Simulation summary

| crystal | space group | functional | calculated minimum direct energy gap [eV] |
|---|---|---|---|
| MoSSe | P-6m2 | r²SCAN | 0.970 |